First-principles data

amorphous InGaZnO4 with a low mass density of 4.75 g cm⁻³, O atom (bonded to 2 In and 1 Ga; 3.98 Å from the defect) at an O vacancy (charge +2; the missing O was bonded to 1 In, 1 Ga and 1 Zn; nearest metals In at 2.4 Å, Zn at 2.5 Å, Ga at 3.0 Å, Ga at 3.4 Å and Zn at 3.8 Å) by LAK on r2SCAN geometries (remark: such values missed their lab check; a learned potential made the glass; includes a lasting rearrangement of the glass) → ¹⁷O quadrupolar coupling constant C_Q 4.22 MHz
amorphous Ga-Zn oxide (Ga:Zn = 2:1), O atom (bonded to 2 Ga and 2 Zn; 3.08 Å from the defect) at an O vacancy holding one H (charge +1; as H on metal; the missing O was bonded to 3 Ga; nearest metals Ga at 1.9 Å, Ga at 2.4 Å, Ga at 2.6 Å, Ga at 3.0 Å and Zn at 3.3 Å) by LAK on r2SCAN geometries (remark: such values missed their lab check; a learned potential made the glass; includes a lasting rearrangement of the glass) → ¹⁷O quadrupolar coupling constant C_Q -3.09 MHz
amorphous GaZnO_x (Ga/Zn = 1/5), O atom (bonded to 1 Ga and 3 Zn; 3.87 Å from the defect) at interstitial H (charge -1; as a hydroxyl; nearest metals Zn at 2.4 Å, Zn at 2.4 Å, Zn at 2.4 Å, Ga at 2.9 Å and Zn at 2.9 Å) by LAK on r2SCAN geometries (remark: such values missed their lab check; a learned potential made the glass; metals trap two of the electrons, and in HSE06 such forms are almost never as stable as charge +1) → ¹⁷O quadrupolar coupling constant C_Q 1.99 MHz
Ga2O3 with an amorphous structure, O atom (bonded to 3 Ga; 3.95 Å from the defect) at interstitial H (charge -1; as a hydroxyl; nearest metals Ga at 2.4 Å, Ga at 2.7 Å, Ga at 2.8 Å, Ga at 2.9 Å and Ga at 3.1 Å) by LAK on r2SCAN geometries (remark: such values missed their lab check; a learned potential made the glass; metals trap two of the electrons, and in HSE06 such forms are almost never as stable as charge +1) → ¹⁷O quadrupolar coupling constant C_Q 4.73 MHz
a-In–Ga–Zn–O with cation ratio In:Ga:Zn = 1:4:1, O atom (bonded to 3 Ga at 1.88 to 2.02 Å), non-defective cell, melt-quench realization 1 by HSE06 on r2SCAN geometries (remark: such values missed their lab check; a learned potential made the glass) → ¹⁷O quadrupolar coupling constant C_Q 4.69 MHz
a-In–Ga–Zn–O with cation ratio In:Ga:Zn = 3:1:1, O atom (bonded to 4 In at 2.12 to 2.25 Å), non-defective cell, melt-quench realization 3 by LAK on r2SCAN geometries (remark: such values missed their lab check; a learned potential made the glass) → ¹⁷O quadrupolar coupling constant C_Q -1.87 MHz
amorphous In-Ga-Zn oxide (In:Ga:Zn = 4:2:3), O atom (bonded to 3 Ga at 1.84 to 1.94 Å), defect-free, quenched sample 4 by LAK on r2SCAN geometries (remark: such values missed their lab check; a learned potential made the glass) → ¹⁷O quadrupolar coupling constant C_Q 4.12 MHz
amorphous InZnO_x (In/Zn = 2/1), O atom (bonded to 3 In at 2.01 to 2.37 Å), non-defective cell, melt-quench realization 1 by r2SCAN meta-GGA (remark: such values missed their lab check; a learned potential made the glass) → ¹⁷O quadrupolar coupling constant C_Q 4.99 MHz, quadrupolar asymmetry parameter ηQ 0.32
amorphous In-Zn oxide (In:Zn = 1:5), O atom (bonded to 1 In and 3 Zn at 1.94 to 2.17 Å) (the lower in coupling of 2 such), defect-free, quenched sample 1 by r2SCAN meta-GGA (remark: such values missed their lab check; a learned potential made the glass) → ¹⁷O quadrupolar coupling constant C_Q -2.92 MHz, quadrupolar asymmetry parameter ηQ 0.50
a-In–Ga–Zn–O with cation ratio In:Ga:Zn = 2:1:1, O atom (bonded to 2 In and 2 Ga; 3.49 Å from the defect) at an O vacancy (charge 0; the missing O was bonded to 2 In and 1 Ga; nearest metals In at 1.6 Å, In at 1.8 Å, In at 2.7 Å, Ga at 2.8 Å and Ga at 3.4 Å) by HSE06 on r2SCAN geometries (remark: such values missed their lab check; a learned potential made the glass) → ¹⁷O quadrupolar coupling constant C_Q -2.63 MHz
amorphous InGaO_x (In/Ga = 1/5), O atom (of a hydroxyl; neighbours Ga at 1.88 Å (which has 5 O), Ga at 1.95 Å (6 O); H at 1.004 Å; 1.0 Å from the defect) at interstitial H (charge -1; as a hydroxyl; nearest metals Ga at 2.3 Å, Ga at 2.4 Å, In at 2.6 Å, Ga at 2.8 Å and Ga at 3.0 Å) by r2SCAN meta-GGA (remark: such values missed their lab check; a learned potential made the glass; metals trap two of the electrons, and in HSE06 such forms are almost never as stable as charge +1) → ¹⁷O quadrupolar coupling constant C_Q 5.49 MHz, quadrupolar asymmetry parameter ηQ 0.54
In2O3 with an amorphous structure, O atom (bonded to 4 In at 2.16 to 2.35 Å), non-defective cell, melt-quench realization 1 by HSE06 on r2SCAN geometries (remark: such values missed their lab check; a learned potential made the glass) → ¹⁷O quadrupolar coupling constant C_Q 1.35 MHz
amorphous In-Ga-Zn oxide (In:Ga:Zn = 3:1:2), O atom (bonded to 2 In and 2 Zn; 3.62 Å from the defect) at an O vacancy holding one H (charge +1; as H on metal; the missing O was bonded to 2 In, 1 Ga and 1 Zn; nearest metals In at 2.0 Å, In at 2.2 Å, Ga at 2.3 Å, Zn at 2.9 Å and Ga at 3.3 Å) by HSE06 on r2SCAN geometries (remark: such values missed their lab check; a learned potential made the glass) → ¹⁷O quadrupolar coupling constant C_Q 2.71 MHz
amorphous In-Ga-Zn oxide (In:Ga:Zn = 2:2:1), O atom (neighbours Ga at 1.83 Å (which has 4 O), In at 2.03 Å (5 O), In at 2.26 Å (5 O); 2.41 Å from the defect) at interstitial H (charge -1; as H on metal; nearest metals Ga at 1.8 Å, In at 1.9 Å, Ga at 2.8 Å, In at 3.1 Å and In at 3.3 Å) by LAK on r2SCAN geometries (remark: such values missed their lab check; a learned potential made the glass; usually not the lowest form at this charge) → ¹⁷O quadrupolar coupling constant C_Q 4.12 MHz, quadrupolar asymmetry parameter ηQ 0.64
a-In–Ga–Zn–O with cation ratio In:Ga:Zn = 1:1:2, O atom (bonded to 1 In, 1 Ga and 1 Zn; to 2 In, 1 Ga and 1 Zn without the defect; 2.43 Å from the defect) at an O vacancy holding one H (charge -1; as H on metal; the missing O was bonded to 1 In, 1 Ga and 2 Zn; nearest metals In at 1.7 Å, In at 2.1 Å, Zn at 2.2 Å, Ga at 2.7 Å and Zn at 3.2 Å) by r2SCAN meta-GGA (remark: such values missed their lab check; a learned potential made the glass; metals trap two of the electrons, and in HSE06 such forms are almost never as stable as charge +1; includes a lasting rearrangement of the glass) → ¹⁷O quadrupolar coupling constant C_Q 4.44 MHz, quadrupolar asymmetry parameter ηQ 0.54
amorphous InGaO_x (In/Ga = 3/1), O atom (bonded to 4 In at 2.18 to 2.34 Å), non-defective cell, melt-quench realization 1 by LAK on r2SCAN geometries (remark: such values missed their lab check; a learned potential made the glass) → ¹⁷O quadrupolar coupling constant C_Q 2.19 MHz
a-In–Ga–Zn–O with cation ratio In:Ga:Zn = 2:1:2, O atom (bonded to 2 Ga and 1 Zn; 2.95 Å from the defect) at an O vacancy (charge 0; the missing O was bonded to 2 Ga and 1 Zn; nearest metals Ga at 1.4 Å, Ga at 1.7 Å, Zn at 2.0 Å, Zn at 3.0 Å and In at 3.2 Å) by r2SCAN meta-GGA (remark: such values missed their lab check; a learned potential made the glass) → ¹⁷O quadrupolar coupling constant C_Q 3.91 MHz, quadrupolar asymmetry parameter ηQ 0.53
amorphous InZnO_x (In/Zn = 1/3), O atom (bonded to 4 Zn; 2.58 Å from the defect) at an O vacancy holding one H (charge +1; as H on metal; the missing O was bonded to 1 In and 3 Zn; nearest metals Zn at 1.9 Å, In at 2.1 Å, Zn at 2.3 Å, Zn at 2.8 Å and Zn at 3.2 Å) by LAK on r2SCAN geometries (remark: such values missed their lab check; a learned potential made the glass) → ¹⁷O quadrupolar coupling constant C_Q -1.89 MHz
amorphous InZnO_x (In/Zn = 1/1), O atom (bonded to 4 In; 3.99 Å from the defect) at interstitial H (charge -1; as a hydroxyl; nearest metals In at 2.3 Å, In at 2.7 Å, Zn at 2.8 Å, In at 2.8 Å and Zn at 3.0 Å) by LAK on r2SCAN geometries (remark: such values missed their lab check; a learned potential made the glass; it may ionize in a larger cell; metals trap two of the electrons, and in HSE06 such forms are almost never as stable as charge +1; includes a lasting rearrangement of the glass) → ¹⁷O quadrupolar coupling constant C_Q 2.44 MHz
amorphous In-Ga-Zn oxide (In:Ga:Zn = 1:3:2), O atom (bonded to 3 Ga; 3.24 Å from the defect) at an O vacancy holding one H (charge -1; as H on metal; the missing O was bonded to 1 In, 1 Ga and 2 Zn; nearest metals Zn at 1.4 Å, Ga at 1.6 Å, Zn at 2.3 Å, In at 2.4 Å and Ga at 3.4 Å) by HSE06 on r2SCAN geometries (remark: such values missed their lab check; a learned potential made the glass; it may ionize in a larger cell; metals trap two of the electrons, and in HSE06 such forms are almost never as stable as charge +1) → ¹⁷O quadrupolar coupling constant C_Q 5.67 MHz
a-In–Ga–Zn–O with cation ratio In:Ga:Zn = 1:2:1, O atom (bonded to 2 Ga and 2 Zn; 3.66 Å from the defect) at interstitial H (charge -1; as a hydroxyl; nearest metals Ga at 2.5 Å, Ga at 2.6 Å, Ga at 2.6 Å, In at 2.7 Å and Ga at 3.4 Å) by r2SCAN meta-GGA (remark: such values missed their lab check; a learned potential made the glass; metals trap two of the electrons, and in HSE06 such forms are almost never as stable as charge +1; includes a lasting rearrangement of the glass) → ¹⁷O quadrupolar coupling constant C_Q -2.58 MHz, quadrupolar asymmetry parameter ηQ 0.48